Calculated properties

HISS gives the tetragonal Sc4ZrRu5(110) surface (No. 123) (4.5 Å film) a near-Fermi-level density of states (DOS, window half-width ≈ 0.2 eV) of 0.602 states/eV per atom.
PET-MAD-S 1.6 (machine-learned potential) gives the rhombohedral MgTi2C(11-20) surface (No. 166) (6.1 Å film) a γ_surf of 2.3 J m⁻².
PBEsol gives the tetragonal LaRuFeSi2(100) surface (No. 119) (8.2 Å film) a γ_surf of 2.1 J m⁻².
r²SCAN gives the (010) surface of PbFe2HfO6 (Pmn21) (11.1 Å film) (remark: not the ground state) an electron affinity of 4.7 eV.